Calculated properties

crystal & space group & case & method & remark & result & experiment \\
\hline
MnCo3 & I4/mmm & - & MEAM (force field) & - & polycrystalline shear modulus in the Voigt-Reuss-Hill approximation 72.01 GPa; Young's modulus (Voigt–Reuss–Hill average) 191.7 GPa; C11 258.9 GPa; C12 152.1 GPa; C13 155.6 GPa; C33 255.0 GPa & - \\
HfZrMo & I4mm & (100) surface, 5.0 Å thick & DFT-PBEsol & - & work function 3.5 eV & - \\
Sr6ZrO8 & Fm-3m & - & DFT-PBEsol & - & ε(0) 15 & - \\
MgSi2O5 & Cmcm & (001) surface, 14.4 Å thick & DFT-HSE06 & - & computed band-gap energy 5.3 eV & - \\
LaY2Fe4Ni5 & C2 & - & DFT-r2SCAN & - & volume 15 Å³/atom & - \\
AgCuGa4 & P4/mmm & - & MACE-MPA-0 (machine-learned potential) & - & polycrystalline shear modulus in the Voigt-Reuss-Hill approximation 15.63 GPa; Young's modulus (Voigt–Reuss–Hill average) 43.21 GPa; C11 84.27 GPa; C12 42.45 GPa; C13 54.84 GPa; C33 78.22 GPa & - \\
Ba2Sr3SnS6 & C2 & - & DFT-r2SCAN & doubtful & reciprocal of the direction-averaged inverse hole effective mass 3.560 m_e & - \\
monoclinic CaGe2O5 & - & P replacing Ge (PGe) (6-fold site), 1 of 8 replaced & DFT-HSE06 & doubtful: the cells may differ in a second way, such as a distortion that only some of them made, so their differences needn't come from the stated change & computed largest eigenvalue gap in the neighborhood of the Fermi level 4.066 eV & - \\
CaYO2Cl & C2/m & - & DFT (LDA) & doubtful: it includes the strain energy of another functional's geometry & formation energy per atom -3.4 eV atom⁻¹ & - \\
YNiO3 & R-3c & neutral Y vacancy, 40-atom cell, from the pure elements & DFT-r2SCAN & doubtful: the cell's symmetry or starting geometry may have kept it from a lower structure & formation energy E_f 11.6 eV & - \\
L10 NiFe & P4/mmm & - & r2SCAN+rVV10 & - & total magnetic moment per atom 1.8 Bohr magnetons per atom & Fe0.5Ni0.5 (alloy, Fm-3m): saturation moment per atom = 1.56 μB (single crystal, 300 K, disordered, volume magnetization) \\
Ag2InGaTe4 & I-42m & (100) surface, 12.5 Å thick & DFT-HSE06 & - & ⟨dNN⟩ 2.720 Å; vertical distance between the film's topmost and bottommost nuclei 12.33 Å; smallest interatomic separation 2.640 Å & - \\
MgSnAt4 & C2/m & sheet, 2 layers & rVV10 & - & EA 3.8 eV & - \\
Na3Mg2BiO6 & C2/m & - & DD-r2SCANH & - & computed energy gap between occupied and unoccupied states 4.970 eV & - \\
WSO2 & P4/mmm & - & DFT-r2SCAN & - & polycrystalline shear modulus in the Voigt-Reuss-Hill approximation 97.69 GPa; Young's modulus (Voigt–Reuss–Hill average) 249.2 GPa; polycrystalline Poisson's ratio ν (Hill average) 0.276; longitudinal sound velocity vl (polycrystalline) 7.226 km/s; S-wave velocity of the polycrystalline material 4.022 km/s; elastic-constant Debye temperature TD 518.2 K & - \\
Zr3TiSe8 & R-3m & - & r2SCAN+D3(BJ) & - & formation energy per atom -1.5 eV atom⁻¹ & - \\
La4AlGa3O12 & P-1 & - & DFT-r2SCAN & - & me* 1.64 m_e & - \\
CsK2InBr4 & I4/mmm & - & DFT (LDA) & - & incompressibility 23 GPa & - \\
PdTeI & P42/mmc & (001) surface, 5.6 Å thick & r2SCAN+SOC & - & computed band-gap energy 0.0 eV & - \\
V4GeSiN2 & P-6m2 & (11-20) surface, 5.9 Å thick & DFT (LDA) & - & mean density of states in a window of roughly ±0.2 eV centred on EF 1.025 states/eV per atom & - \\
Ni3Ge & - & (100) film, about 9 Å thick, with Pd for the outermost Ni & DFT-PBEsol & - & ⟨dNN⟩ 2.442 Å; z_max − z_min of the atomic positions 7.650 Å; distance from a substituted site to the nearest host atom in the film 2.362 Å & - \\
MnFe2Pd4Ni5 & P4/mmm & - & rVV10 & - & mean density of states in a window of roughly ±0.4 eV centred on EF 0.928 states/eV per atom; spin polarization around the Fermi energy -38.39 %; largest local magnetic moment (spin contribution) 3.256 μB & - \\
Au4SiO4 & P42/n & - & DFT-r2SCAN & doubtful: two programs disagree under PBEsol & formation energy per atom -0.9 eV atom⁻¹ & - \\
MgHgSe2 & I-42d & neutral Hg on the Mg site (HgMg), vs. pure elements, 32 atoms/cell & DFT-HSE06 & doubtful: it includes the strain energy of another functional's geometry & formation energy E_f 2.2 eV & - \\
Mg2CoAl3 & P63/mmc & neutral Mg on the Co site (MgCo), vs. pure elements, 36 atoms/cell & DFT (LDA) & doubtful: it includes the strain energy of another functional's geometry & formation energy E_f 1.2 eV & - \\
CdBe2Se3 & Cc & - & DSH & - & computed band-gap energy 3.7 eV & - \\
Zr3Co2Ga4 & C2/m & - & DFT-PBEsol & - & incompressibility 138 GPa & - \\
K2Cu2Si3C & I4mm & - & PBEsol0 & - & computed band-gap energy 1.6 eV & - \\
InAl2P2As & Cm & (010) surface, 10.0 Å thick & DFT-r2SCAN & - & EA 4.3 eV & - \\
NaCNS & Pnma & (110) surface, 9.6 Å thick & TASK & - & EA 0.7 eV & - \\
Zn2PAt & I-42d & - & PET-MAD-S 1.6 (machine-learned potential) & - & volume 27 Å³/atom & - \\
Ca3Ni7Si2 & R-3m & - & DFT-r2SCAN & - & unit-cell parameter a 5.164 Å; lattice constant c 22.73 Å; theoretical density 5.573 g/cc; ⟨dNN⟩ 2.470 Å; average distance from Si to its 6 nearest neighbors 2.286 Å & - \\